Simulation summary

| formula | space group | system | method | remark | result | experiment |
|---|---|---|---|---|---|---|
| Sr4CaSnS6 | C2/m | - | GLLB-SC | doubtful | hole conductivity effective mass (directional harmonic mean) 2.732 m0 | - |
| AsNO | Cc | - | DFT-r2SCAN | doubtful | hole conductivity effective mass (directional harmonic mean) 2.211 m0 | - |
| NiPtF6 | R-3 | - | DFT-PBEsol | - | hole conductivity effective mass (directional harmonic mean) 4.453 m0; Voigt–Reuss–Hill shear modulus 31.08 GPa; Young's modulus (Voigt–Reuss–Hill average) 76.26 GPa; maximum spin magnetic moment on a single atom 1.610 μ_B; Poisson's ratio ν_H in the Hill approximation 0.227; isotropic aggregate V_P 3.706 km/s | - |
| Zn3In2Se6 | R3 | +0.75% uniaxial strain along [11-20] | DFT-PBEsol | - | hole conductivity effective mass (directional harmonic mean) 0.297 m0; E(ε) − E(0) 0.225 meV atom⁻¹; uniaxial stress σ (positive in tension) 0.438 GPa | - |
| Rb3Na3Cd6AsP5 | P31m | - | DFT-r2SCAN | - | hole conductivity effective mass (directional harmonic mean) 0.135 m0 | - |
| ScInGaAlSe6 | R3 | - | MS1 | - | hole conductivity effective mass (directional harmonic mean) 0.487 m0 | - |
| KHBr2 | I4/mcm | - | DFT-PBEsol | - | hole conductivity effective mass (directional harmonic mean) 0.972 m0; Voigt–Reuss–Hill shear modulus 7.21 GPa; Young's modulus (Voigt–Reuss–Hill average) 18.29 GPa; elastic stiffness coefficient c11 26.25 GPa; elastic stiffness coefficient c12 13.67 GPa | - |
| SrB2O3F2 | P31m | - | SCAN+rVV10 | doubtful | hole conductivity effective mass (directional harmonic mean) 1.749 m0 | - |
| elemental silicon | C2/m | +2.4% biaxial strain in the (010) plane | DFT-r2SCAN | - | hole conductivity effective mass (directional harmonic mean) 0.258 m0; E(ε) − E(0) 14.88 meV atom⁻¹; average in-plane stress (tensile positive) 4.596 GPa | unstrained Si (Fd-3m): hole mass 0.49 m_e (300 K) |
| titanite-type CaSi2O5 | C2/c | - | DFT-r2SCAN | doubtful | hole conductivity effective mass (directional harmonic mean) 2.439 m0 | - |
| Ge4SSe2Te | R3m | - | DFT-PBEsol | doubtful: it relaxed to a cell whose proportions differ from the given one's by over 8% | hole conductivity effective mass (directional harmonic mean) 0.160 m0 | - |
| C4H20Cl6Ir2O6 | P-1 | at 4 GPa | r2SCAN+D3(BJ) | doubtful | hole conductivity effective mass (directional harmonic mean) 4.584 m0 | - |
| LaAg5Te4 | C2/m | - | DFT-r2SCAN | - | hole conductivity effective mass (directional harmonic mean) 0.144 m0 | - |
| C4Si | R3m | +1.2% uniaxial strain along [0001] | DFT-r2SCAN | - | hole conductivity effective mass (directional harmonic mean) 0.517 m0; E(ε) − E(0) 2.789 meV atom⁻¹; uniaxial stress σ (positive in tension) 9.909 GPa | - |
| Ga5PAs3Sb | Imm2 | - | DFT-PBEsol | doubtful: the gap is so narrow that the bands may be inverted | hole conductivity effective mass (directional harmonic mean) 0.063 m0 | - |
| Cs2NaYbCl6 | Fm-3m | +2.4% biaxial strain in the (001) plane, other dimensions held | rSCAN | doubtful | hole conductivity effective mass (directional harmonic mean) 2.035 m0 | - |
| AgBC4PN3 | R3m | +2.4% uniaxial strain along [11-20] | DFT-PBEsol | doubtful | hole conductivity effective mass (directional harmonic mean) 2.157 m0 | - |
| Bi2Ge3O9 | P63/m | -2.4% biaxial strain in the (11-20) plane | rev-vdW-DF2 | - | hole conductivity effective mass (directional harmonic mean) 1.328 m0; E(ε) − E(0) 7.286 meV atom⁻¹; average in-plane stress (tensile positive) -3.075 GPa | - |
| ilmenite-type lithium metaniobate | R-3 | +2.25% uniaxial strain along [1-100] | DFT-PBEsol | doubtful | hole conductivity effective mass (directional harmonic mean) 1.760 m0 | - |
| WMo3Se8 | P-6m2 | -2% biaxial strain in the (0001) plane | r2SCAN+D3(BJ) | - | hole conductivity effective mass (directional harmonic mean) 1.100 m0 | - |
| ScMnBr5 | C2/c | - | DFT-r2SCAN | - | hole conductivity effective mass (directional harmonic mean) 1.066 m0; maximum spin magnetic moment on a single atom 4.487 μ_B | - |
| HgZnSSe | P6_3mc | - | BEEF-vdW | doubtful: the gap is so narrow that the bands may be inverted | hole conductivity effective mass (directional harmonic mean) 0.079 m0 | - |
| Na2LiSbTe4 | I-4 | - | WC | doubtful: the gap is so narrow that the bands may be inverted | hole conductivity effective mass (directional harmonic mean) 0.642 m0 | - |
| BeHg3S4 | P-43m | +2.4% biaxial strain in the (001) plane, other dimensions held | DFT-PBEsol | doubtful | hole conductivity effective mass (directional harmonic mean) 0.916 m0 | - |